First-principles data

Within DFT-PBE, rhombohedral Ta3WC4 in R-3m is found to have a N(E) within ~0.2 eV of E_F of 0.338 states/eV per atom.
tetragonal Hf2Ta5C7 in I4/mmm (+2% uniaxial strain along [110]) was studied in DFT-PBE, where its a-axis length equals 3.227 Å, its c equals 31.50 Å, its theoretical density equals 13.62 g/cm³, its average nearest-neighbor distance equals 2.237 Å, its min. Hf–1NN distance equals 2.256 Å and its d_max from Hf to its first coordination shell equals 2.308 Å.
Within DFT (LDA), orthorhombic VTa2NbC4 in Pmm2 (-1.5% uniaxial strain along [100]) (remark: doubtful: the average over energy may be far from the value at the Fermi level itself, and can even change the other way) is found to have a N(E) within ~0.2 eV of E_F of 0.391 states/eV per atom.
Within DFT (LDA), rhombohedral Y2ScGaN4 in R-3m is found to have an electron band mass of 0.30 m_e.
orthorhombic manganese selenate in Cmcm (spins ferromagnetic) was studied in DFT (r2SCAN) (remark: doubtful), where its calculated energy band gap equals 1.12 eV.
Within DFT-PBEsol, orthorhombic Cs2HgGeCl6 in Amm2 (+1.5% uniaxial strain along [001]) is found to have a d_max from Cl to its first coordination shell of 2.670 Å and an avg. transverse strain ε_T of -0.400 %.
monoclinic AlBiFe2O6 in C2/m (on the lattice of ScBiFe2O6) was studied in DFT (r2SCAN), where its N(E) within ~0.2 eV of E_F equals 0.344 states/eV per atom, its degree of spin polarisation around E_F equals -20.05 % and its max. atomic spin moment m_s equals 3.414 μ_B.
hexagonal diamond Sn in P63/mmc was studied in DFT-PBE, where its N(E) within ~0.2 eV of E_F equals 0.050 states/eV per atom.
rock-salt lead telluride in Fm-3m (-1.5% biaxial strain in the (110) plane, other dimensions held) was studied in rev-vdW-DF2, where its strain energy equals 4.947 meV/atom and its average in-plane stress (tensile positive) equals -1.517 GPa.
LaBiFe2O6 in R3 was studied in DFT (LDA) (remark: doubtful: it includes the strain energy of another functional's geometry), where its E_form equals -2.03 eV atom⁻¹.
Within mBJ, ScGaN2 in R-3m (on the lattice of ScAlN2) is found to have an electron band mass of 0.60 m_e.
GeSi3 in P-4m2 was studied in vdW-DF2, where its calculated lowest direct band-gap energy E_dir equals 0.977 eV.